Calculated properties

[GGA-PBE] Mo₄ZrRuN₆ (P3m1), on the lattice of HfZrMo4N6: average nearest-neighbour interatomic distance = 2.166 Å, average distance from the Ru site to its 6 nearest neighbors = 2.204 Å
[GGA-PBEsol] TaHfSe₂Te₂, nanosheet, +4% uniaxial strain along a shortest lattice vector, other dimensions held: average nearest-neighbour interatomic distance = 2.677 Å, thickness t measured between outermost atomic centres = 3.380 Å, minimum first-shell coordination distance d_min of Se = 2.599 Å, maximum first-shell Se–neighbour separation r_max = 2.646 Å
[r²SCAN] brownmillerite In₂Sr₂O₅, +1.6% uniaxial strain along [100], other dimensions held: average nearest-neighbour interatomic distance = 2.177 Å, minimum first-shell coordination distance d_min of Sr = 2.506 Å, maximum first-shell Sr–neighbour separation r_max = 2.823 Å
[GGA-PBE] WVS4, sheet, -3% biaxial strain in its plane: average nearest-neighbour interatomic distance = 2.352 Å, thickness t measured between outermost atomic centres = 3.114 Å, minimum first-shell coordination distance d_min of V = 2.335 Å, maximum first-shell V–neighbour separation r_max = 2.367 Å
[GGA-PBE] Hf₃W₄Si₅ (Cm), +1.5% biaxial strain in the (001) plane, other dimensions held: average nearest-neighbour interatomic distance = 2.557 Å, minimum first-shell coordination distance d_min of Hf = 2.740 Å, maximum first-shell Hf–neighbour separation r_max = 3.636 Å
[GGA-PBE] ZnMgSSe (P3m1), +3% biaxial strain in the (0001) plane, other dimensions held: average nearest-neighbour interatomic distance = 2.500 Å, minimum first-shell coordination distance d_min of S = 2.498 Å, maximum first-shell S–neighbour separation r_max = 2.498 Å
[PBE+D3(BJ)] Bi2Te2Se (R-3m), -4.5% biaxial strain in the (0001) plane, other dimensions held: average nearest-neighbour interatomic distance = 3.002 Å, minimum first-shell coordination distance d_min of Se = 3.013 Å, maximum first-shell Se–neighbour separation r_max = 3.013 Å
[GGA-PBEsol] SnCrF₆ (R3̄), on the lattice of CuSnF6: average nearest-neighbour interatomic distance = 1.947 Å, average distance from the Cr site to its 6 nearest neighbors = 1.925 Å
[GGA-PBEsol] LiPS₂ (C2/m), on the lattice of LiVS2: average nearest-neighbour interatomic distance = 2.414 Å, average distance from the P site to its 6 nearest neighbors = 2.384 Å
[r²SCAN] SnGe₆C (P3m1), +3% uniaxial strain along [0001], other dimensions held: average nearest-neighbour interatomic distance = 2.319 Å, minimum first-shell coordination distance d_min of Ge = 2.024 Å, maximum first-shell Ge–neighbour separation r_max = 2.742 Å
[GGA-PBE] beta-Si₃N₄ (P6₃/m), +4.5% shear strain between [0001] and [11-20]: average nearest-neighbour interatomic distance = 1.744 Å, minimum first-shell coordination distance d_min of Si = 1.742 Å, maximum first-shell Si–neighbour separation r_max = 1.754 Å
[GGA-PBE] NbN (Fm3̄m), on the lattice of HfN: average nearest-neighbour interatomic distance = 2.267 Å, average distance from the Nb site to its 6 nearest neighbors = 2.267 Å
[r²SCAN] FeCsS₂ (Immm), +1.5% uniaxial strain along [010], other dimensions held: average nearest-neighbour interatomic distance = 2.551 Å, minimum first-shell coordination distance d_min of S = 2.229 Å, maximum first-shell S–neighbour separation r_max = 2.240 Å
[GGA-PBEsol] V₂SrAs₂ (P3̄m1), on the lattice of SrMn2As2: average nearest-neighbour interatomic distance = 2.558 Å, average distance from the V site to its 4 nearest neighbors = 2.509 Å
[GGA-PBEsol] TaTi2Ni2Si3 (Pm), on the lattice of HfTi2Ni2Si3: average nearest-neighbour interatomic distance = 2.380 Å, average distance from the Ta site to its 13 nearest neighbors = 2.855 Å
[r²SCAN] TiSiC₂ (P3m1), on the lattice of NbSiC2: average nearest-neighbour interatomic distance = 1.970 Å, average distance from the Ti site to its 4 nearest neighbors = 2.045 Å
[GGA-PBEsol] GaIn₅Te₄Se₂, nanosheet, +1% biaxial strain in its plane: average nearest-neighbour interatomic distance = 2.684 Å, thickness t measured between outermost atomic centres = 5.647 Å, minimum first-shell coordination distance d_min of Se = 2.482 Å, maximum first-shell Se–neighbour separation r_max = 2.681 Å
[r²SCAN] Ti₂LaNaO₆ (Amm2), on the lattice of NaLaHf2O6: average nearest-neighbour interatomic distance = 2.011 Å, average distance from the Ti site to its 6 nearest neighbors = 2.061 Å
[GGA-PBE] CsCl-type AlNi, -3% biaxial strain in the (110) plane, other dimensions held: average nearest-neighbour interatomic distance = 2.431 Å, minimum first-shell coordination distance d_min of Al = 2.431 Å, maximum first-shell Al–neighbour separation r_max = 2.481 Å
[GGA-PBE] Fe2Co2Pd3Ni (P2/m), +1.6% biaxial strain in the (001) plane, other dimensions held: average nearest-neighbour interatomic distance = 2.596 Å, minimum first-shell coordination distance d_min of Co = 2.559 Å, maximum first-shell Co–neighbour separation r_max = 2.729 Å
[GGA-PBE] CoRuH₃ (Cmcm), on the lattice of ZrCoH3: average nearest-neighbour interatomic distance = 1.778 Å, average distance from the Ru site to its 9 nearest neighbors = 2.138 Å
[GGA-PBE] ordered In₀.₅Al₀.₅Bi (Pmmm), +5.4% shear strain between [001] and [100]: average nearest-neighbour interatomic distance = 3.087 Å, minimum first-shell coordination distance d_min of In = 3.087 Å, maximum first-shell In–neighbour separation r_max = 3.390 Å
[GGA-PBE] Sn₂CuAu (Imm2), +3% biaxial strain in the (100) plane, other dimensions held: average nearest-neighbour interatomic distance = 2.752 Å, minimum first-shell coordination distance d_min of Au = 2.752 Å, maximum first-shell Au–neighbour separation r_max = 2.980 Å
[rev-vdW-DF2] Pb3P2As4Br4 (P3m1), on the lattice of Pb3P2As4I4: average nearest-neighbour interatomic distance = 2.462 Å, average Br-site bond length (first coordination sphere) = 2.403 Å